First-principles data

With r²SCAN+U, we obtain for La2NiMnO6 (P21/c) a Mn–O nearest-neighbor distance of 1.91 Å, a Ni–O nearest-neighbor distance of 2.03 Å and a La–O nearest-neighbor distance of 2.42 Å. Calculations on Cr₅Al₂C₃ (No. 166) with r2SCAN yield a Cr–C nearest-neighbor distance of 1.98 Å and a Cr–Al nearest-neighbor distance of 2.66 Å. Calculations on Cu3FeS4 (I-42m) with r2SCAN yield a Fe–S nearest-neighbor distance of 2.23 Å and a Cu–S nearest-neighbor distance of 2.26 Å. Calculations on Sb₂Se₃ (antimony selenide) (No. 11) with r²SCAN+rVV10 yield a Sb–Se nearest-neighbor distance of 2.61 Å. Calculations on Tl₂HgSiSe₄ (No. 121) with r²SCAN+rVV10 yield a Si–Se nearest-neighbor distance of 2.30 Å, a Hg–Se nearest-neighbor distance of 2.70 Å and a Tl–Se nearest-neighbor distance of 3.29 Å. Calculations on FeTa₂F₁₂ (No. 2) with r²SCAN+U+rVV10 yield a Ta–F nearest-neighbor distance of 1.84 Å and a Fe–F nearest-neighbor distance of 2.01 Å. With r2SCAN, we obtain for NbNiB₂ (No. 62) a distance between nearest boron atoms of 1.81 Å, a Ni–B nearest-neighbor distance of 2.01 Å and a Nb–B nearest-neighbor distance of 2.40 Å. Calculations on LiSr₂SiO₄F (No. 11) with r2SCAN yield a Si–O nearest-neighbor distance of 1.61 Å, a Li–O nearest-neighbor distance of 2.00 Å, a Li–F nearest-neighbor distance of 2.01 Å and a Sr–O nearest-neighbor distance of 2.36 Å.